Crystal, System, Theory, Remark, Result
"aqueous oxidation of the Si-Ge bond of Si(OH)2-Ge on an edge of a ten-atom cage cut from silicon and capped with H, as on a (100) face, with Si elsewhere (a cluster model of SiGe) by peracetic acid", "stepwise oxidation mechanism, 3 additional explicit waters, etchant concentration 1 mol/L", PBE0-D3(BJ)/SMD//B3LYP-D4, this method missed its lab check; the change with temperature is unreliable; ωB97M-V's barriers for Ge and SiGe are far above those from measured etch rates, "log10 of the Eyring rate per bond in s⁻¹ (80 °C, 1 mol/L of etchant) 1.5"
aqueous germanium–germanium bond oxidation in the Ge(GeH3)2(OH)–GeH3 cluster model of Ge with peracetic acid as the oxidant, "one-step oxidation, [etchant] = 1 M, 3 extra explicit H2O", LC-ωPBE-D3(BJ)/SMD//B3LYP-D4, this method missed its lab check; the change with temperature is unreliable; ωB97M-V's barriers for Ge and SiGe are far above those from measured etch rates, "log10 of the Eyring rate per bond in s⁻¹ (80 °C, 1 mol/L of etchant) -9.5"
"aqueous cleavage of the Si-H bond of SiH-H on an edge of a ten-atom cage cut from silicon and capped with H, as on a (100) face (a cluster model of silicon) by water (helped by H3PO4)", "3 extra explicit H2O, [etchant] = 1 M, direct route, no adduct", ωB97M-V/C-PCM//B3LYP-D4, this method missed its lab check; the change with temperature is unreliable, "log10 of the Eyring rate per bond in s⁻¹ (80 °C, 1 mol/L of etchant) -11.7; log10 of the Eyring rate per bond in s⁻¹ (160 °C, 1 mol/L of etchant) -9.1"
the aqueous cleavage of the Al-N bond of AlCl2(H2O)-NHAl(OH)2(H2O) (a cluster model of AlN) by HCl, "3 further explicit waters, etchant at 1 mol/L, its parts already together, a path on which the metal first binds the new group", r²SCAN-D4/SMD//B3LYP-D4, "this method missed its lab check; the change with temperature is unreliable; a structure keeps a stray imaginary mode; the metal has fewer neighbors than in many solids, so may react far more easily than its film; the metal may hold too few waters; ωB97M-V's barriers on metals are below measured ones; forms with a further bridge, which can be much lower, were left out", "log10 of the Eyring rate per bond in s⁻¹ (80 °C, 1 mol/L of preassociated etchant) 0.3"
Si–N bond cleavage in Si(NHSiH3)(NH2)2-NH2 (a silicon nitride cluster model) by OH⁻ with N(CH3)4⁺ in aqueous solution, associative route in 1 M pre-associated etchant with 3 extra explicit solvent waters, PBE0-D3(BJ)/SMD//B3LYP-D4, this method missed its lab check; the change with temperature is unreliable; ωB97M-V's Si-N barriers are far below those from measured etch rates, "log10 of the Eyring rate per bond in s⁻¹ (80 °C, 1 mol/L of preassociated etchant) 1.2"
aqueous cleavage of the Si-O bond of Si(OSi(OH)3)2F-OSi(OH)3 (a cluster model of SiO2) by OH⁻, "3 additional explicit water molecules, 1 M etchant, associative mechanism", ωB97M-V/C-PCM//B3LYP-D4, "this method missed its lab check; the change with temperature is unreliable; rough, as its top isn't a saddle", "log10 of the Eyring rate per bond in s⁻¹ (80 °C, 1 mol/L of etchant) 4.3"
"the aqueous cleavage of the Si-Si bond of Si(OH)2-Si on an edge of a ten-atom cage cut from silicon and capped with H, as on a (100) face (a cluster model of silicon) by HF2⁻ with NH4⁺", "3 further explicit waters, etchant at 1 mol/L, its parts already together, associative path", r²SCAN-D4/SMD//B3LYP-D4, this method missed its lab check; the change with temperature is unreliable, "log10 of the Eyring rate per bond in s⁻¹ (80 °C, 1 mol/L of preassociated etchant) 4.0"
the aqueous cleavage of the Si-Si bond of SiF3-SiH3 (a cluster model of silicon) by HF with H3O⁺, "3 further explicit waters, etchant at 1 mol/L, its parts already together, associative path", r²SCAN-D4/SMD//B3LYP-D4, this method missed its lab check; the change with temperature is unreliable, "log10 of the Eyring rate per bond in s⁻¹ (80 °C, 1 mol/L of preassociated etchant) -7.9"
the aqueous cleavage of the In-O bond of InCl2(H2O)-OIn(OH)2(H2O) (a cluster model of In2O3) by OH⁻, "3 further explicit waters, etchant at 1 mol/L, hydrolysis", ωB97M-V/C-PCM//B3LYP-D4, "this method missed its lab check; the change with temperature is unreliable; the metal has fewer neighbors than in many solids, so may react far more easily than its film; the metal may hold too few waters; ωB97M-V's barriers on metals are below measured ones; forms with a further bridge, which can be much lower, were left out", "log10 of the Eyring rate per bond in s⁻¹ (80 °C, 1 mol/L of etchant) 8.0"
"aqueous cleavage of the Si-C bond of Si(OH)3-CF3 (a cluster model of a low-k film, as made or after a plasma) by F⁻", "3 additional explicit water molecules, 1 M etchant, associative mechanism", ωB97M-V/C-PCM//B3LYP-D4, this method missed its lab check; the change with temperature is unreliable, "log10 of the Eyring rate per bond in s⁻¹ (80 °C, 1 mol/L of etchant) 3.7"
"aqueous cleavage of the Si-Si bond of Si(OH)-Si at a corner of a ten-atom cage cut from silicon and capped with H, as on a (111) face (a cluster model of silicon) by HF with H3O⁺", associative route in 1 M pre-associated etchant with 3 extra explicit solvent waters, PBE0-D3(BJ)/SMD//B3LYP-D4, this method missed its lab check; the change with temperature is unreliable; a lower path may exist, "log10 of the Eyring rate per bond in s⁻¹ (80 °C, 1 mol/L of preassociated etchant) -5.8"
aqueous cleavage of the Si-O bond of Si(CH3)2-O in the ring Si(CH3)2O(SiH2O)2 (a cluster model of a low-k organosilicate) by HF with H3O⁺, "direct reaction with 1 M pre-associated etchant without forming an adduct, 3 extra explicit solvent waters", ωB97M-V/C-PCM//B3LYP-D4, this method missed its lab check; the change with temperature is unreliable, "log10 of the Eyring rate per bond in s⁻¹ (80 °C, 1 mol/L of preassociated etchant) -3.0"
the aqueous oxidation of the Ge-Si bond of GeH2(OH)-SiH3 (a cluster model of SiGe) by H2O2 with F⁻, "3 further explicit waters, etchant at 1 mol/L, its parts already together, multistep oxidation", ωB97M-V/C-PCM//B3LYP-D4, this method missed its lab check; the change with temperature is unreliable; ωB97M-V's barriers for Ge and SiGe are far above those from measured etch rates, "log10 of the Eyring rate per bond in s⁻¹ (80 °C, 1 mol/L of preassociated etchant) 1.5"
the aqueous cleavage of the Si-Si bond of Si(OH)3-SiF3 (a cluster model of silicon) by HF, "3 further explicit waters, etchant at 1 mol/L, associative path", r²SCAN-D4/SMD//B3LYP-D4, this method missed its lab check; the change with temperature is unreliable, "log10 of the Eyring rate per bond in s⁻¹ (80 °C, 1 mol/L of etchant) 4.9"
aqueous-phase reaction in which H2O2 oxidizes the Ge-H bond of a Ge(GeH3)(SiH3)2-H cluster used to model SiGe, "one-step oxidation, [etchant] = 1 M, 3 extra explicit H2O", PBE0-D3(BJ)/SMD//B3LYP-D4, "this method missed its lab check; the change with temperature is unreliable; B3LYP-D4 and ωB97M-V disagree, so the saddle may be misplaced; ωB97M-V's barriers for Ge and SiGe are far above those from measured etch rates", "log10 of the Eyring rate per bond in s⁻¹ (80 °C, 1 mol/L of etchant) -6.8"
reaction of F⁻(aq) with the low-k SiOCH model cluster Si(OH)3-CH3 that breaks the Si–C bond, "associative path, 1 extra explicit water, 1 M etchant", LC-ωPBE-D3(BJ)/SMD//B3LYP-D4, "this method missed its lab check; the change with temperature is unreliable; B3LYP-D4 and ωB97M-V disagree, so the saddle may be misplaced; with so few waters the barrier may be far off", "log10 of the Eyring rate per bond in s⁻¹ (80 °C, 1 mol/L of etchant) -9.6"
oxidation of the In–P bond in the InP cluster model In(OH)2(H2O)-PH2 by H2O2 in aqueous solution, "stepwise oxidation mechanism, 3 additional explicit waters, etchant concentration 1 mol/L", ωB97M-V/C-PCM//B3LYP-D4, "this method missed its lab check; B3LYP-D4 and ωB97M-V disagree, so the saddle may be misplaced; probably too high, as this functional overestimates saddles with a long O-O bond; the metal has fewer neighbors than in many solids, so may react far more easily than its film; the metal may hold too few waters; ωB97M-V's barriers on metals are below measured ones", "log10 of the Eyring rate per bond in s⁻¹ (25 °C, 1 mol/L of etchant) -10.1"
the aqueous cleavage of the Si-Si bond of SiF3-SiH2SiH3 (a cluster model of silicon) by F⁻, "3 further explicit waters, etchant at 1 mol/L, associative path", PBE0-D3(BJ)/SMD//B3LYP-D4, this method missed its lab check; the change with temperature is unreliable, "log10 of the Eyring rate per bond in s⁻¹ (80 °C, 1 mol/L of etchant) 2.1"
aqueous-phase scission of the silicon–oxygen bond in Si(OH)2F-OSi(OH)3 (a molecular model for SiO2) by H3PO4, "4 additional explicit water molecules, 1 M etchant, associative mechanism", ωB97M-V/C-PCM//B3LYP-D4, this method missed its lab check; the change with temperature is unreliable, "log10 of the Eyring rate per bond in s⁻¹ (80 °C, 1 mol/L of etchant) 0.9; log10 of the Eyring rate per bond in s⁻¹ (160 °C, 1 mol/L of etchant) 0.7"
"the aqueous cleavage of the Zn-O bond of Zn(OH)(H2O)2-OZn(OH)(H2O)2 (a cluster model of an oxide of In, Ga, Zn or Sn, such as IGZO or ITO) by oxalic acid", "3 further explicit waters, etchant at 1 mol/L, a path on which the metal first binds the new group", PBE0-D3(BJ)/SMD//B3LYP-D4, "this method missed its lab check; the change with temperature is unreliable; the metal has fewer neighbors than in many solids, so may react far more easily than its film; the metal may hold too few waters; ωB97M-V's barriers on metals are below measured ones; forms with a further bridge, which can be much lower, were left out", "log10 of the Eyring rate per bond in s⁻¹ (80 °C, 1 mol/L of etchant) 9.1"
wet-chemical oxidation of the Si-Si bond in the SiGe model cluster SiF3-Si(GeH3)3 by aqueous HO2⁻, "stepwise oxidation mechanism, 3 additional explicit waters, etchant concentration 1 mol/L", r²SCAN-D4/SMD//B3LYP-D4, "this method missed its lab check; the change with temperature is unreliable; another path, with a much lower barrier, may be taken instead", "log10 of the Eyring rate per bond in s⁻¹ (80 °C, 1 mol/L of etchant) 7.4"
cleavage of the Ge–H bond in the SiGe cluster model GeH2(SiH3)-H by aqueous F⁻, "3 extra explicit H2O, [etchant] = 1 M, direct route, no adduct", LC-ωPBE-D3(BJ)/SMD//B3LYP-D4, this method missed its lab check; the change with temperature is unreliable; ωB97M-V's barriers for Ge and SiGe are far above those from measured etch rates, "log10 of the Eyring rate per bond in s⁻¹ (80 °C, 1 mol/L of etchant) -14.3"
Al–O bond cleavage in AlF2(H2O)-OAl(OH)2(H2O) (a cluster model of Al2O3) by HF together with H3O⁺ in aqueous solution, "reactants plus 3 explicit H2O, preformed etchant complex conc. 1 M, incoming group attaches to the metal first", PBE0-D3(BJ)/SMD//B3LYP-D4, "this method missed its lab check; the change with temperature is unreliable; the metal has fewer neighbors than in many solids, so may react far more easily than its film; the metal may hold too few waters; ωB97M-V's barriers on metals are below measured ones; forms with a further bridge, which can be much lower, were left out", "log10 of the Eyring rate per bond in s⁻¹ (80 °C, 1 mol/L of preassociated etchant) 8.2"
aqueous oxidation of the Si-Si bond of Si(OH)3-SiH2PH2 (a cluster model of phosphorus-doped silicon) by HO2⁻, "stepwise oxidation mechanism, 3 additional explicit waters, etchant concentration 1 mol/L", DLPNO-CCSD(T)/CBS//B3LYP-D4 plus ωB97M-V/SMD solvation, this method missed its lab check; the change with temperature is unreliable, "log10 of the Eyring rate per bond in s⁻¹ (80 °C, 1 mol/L of etchant) 6.7"
aqueous-phase scission of the scandium–oxygen bond in ScF2(H2O)-OSc(OH)2(H2O) (a molecular model for Sc2O3) by HF, "explicit solvation by 3 further H2O, 1 mol dm⁻³ etchant, mechanism in which the metal first coordinates the new ligand", LC-ωPBE-D3(BJ)/SMD//B3LYP-D4, "this method missed its lab check; the change with temperature is unreliable; the metal has fewer neighbors than in many solids, so may react far more easily than its film; the metal may hold too few waters; ωB97M-V's barriers on metals are below measured ones; forms with a further bridge, which can be much lower, were left out", "log10 of the Eyring rate per bond in s⁻¹ (80 °C, 1 mol/L of etchant) 6.4"
wet-etch reaction in which liquid water breaks the Ge-Ge bond of germanium modeled as a GeH2(GeH3)-GeH3 cluster, "no extra explicit H2O, [etchant] = 1 M, direct route, no adduct", LC-ωPBE-D3(BJ)/SMD//B3LYP-D4, this method missed its lab check; the change with temperature is unreliable; ωB97M-V's barriers for Ge and SiGe are far above those from measured etch rates, "log10 of the Eyring rate per bond in s⁻¹ (80 °C, in pure water) -20.1; log10 of the Eyring rate per bond in s⁻¹ (160 °C, in pure water) -14.7"
oxidation of the Ge–Si bond in Ge(OSiH3)(SiH3)2-SiH3 (a cluster model of native-oxide-covered SiGe) by aqueous H2O2, "stepwise oxidation mechanism, 3 additional explicit waters, etchant concentration 1 mol/L", PBE0-D3(BJ)/SMD//B3LYP-D4, this method missed its lab check; the change with temperature is unreliable; ωB97M-V's barriers for Ge and SiGe are far above those from measured etch rates, "log10 of the Eyring rate per bond in s⁻¹ (80 °C, 1 mol/L of etchant) -3.0"
"SiGe etching by aqueous OH⁻ plus N(CH3)4⁺ (cluster GeH(SiH3)2-SiH3, Ge-Si bond broken)", "direct reaction with 1 M pre-associated etchant without forming an adduct, 3 extra explicit solvent waters", r²SCAN-D4/SMD//B3LYP-D4, this method missed its lab check; the change with temperature is unreliable; ωB97M-V's barriers for Ge and SiGe are far above those from measured etch rates, "log10 of the Eyring rate per bond in s⁻¹ (80 °C, 1 mol/L of preassociated etchant) -6.0"
NH3-mediated water attack that cleaves the Si–O bond of Si(CH3)(OH)2-OSi(OH)3 (a molecular model of a low-κ organosilicate) in aqueous solution, "3 additional explicit water molecules, 1 M etchant, associative mechanism", PBE0-D3(BJ)/SMD//B3LYP-D4, this method missed its lab check; the change with temperature is unreliable, "log10 of the Eyring rate per bond in s⁻¹ (80 °C, 1 mol/L of etchant) 0.6"
"solution-phase Si–Cl scission by HF (halogen-etched silicon model cluster Si(SiH3)3–Cl, water as solvent)", "2 additional explicit water molecules, 1 M etchant, associative mechanism", DLPNO-CCSD(T)/CBS//B3LYP-D4 plus ωB97M-V/SMD solvation, this method missed its lab check; the change with temperature is unreliable, "log10 of the Eyring rate per bond in s⁻¹ (80 °C, 1 mol/L of etchant) 0.1"
"the aqueous cleavage of the Si-C bond of SiF3-CH2Cl (a cluster model of a low-k film, as made or after a plasma) by water", "3 further explicit waters, in pure water, associative path", DLPNO-CCSD(T)/CBS//B3LYP-D4 plus ωB97M-V/SMD solvation, this method missed its lab check; the change with temperature is unreliable, "log10 of the Eyring rate per bond in s⁻¹ (80 °C, in pure water) -10.5; log10 of the Eyring rate per bond in s⁻¹ (160 °C, in pure water) -7.7"
Si(OH)3-OH(aq) hydrolysis via Si–O scission, "model with 2 extra explicit waters, reacting associatively in pure water", r²SCAN-D4/SMD//B3LYP-D4, this method missed its lab check; the change with temperature is unreliable, "log10 of the Eyring rate per bond in s⁻¹ (80 °C, in pure water) -0.9; log10 of the Eyring rate per bond in s⁻¹ (160 °C, in pure water) -0.2"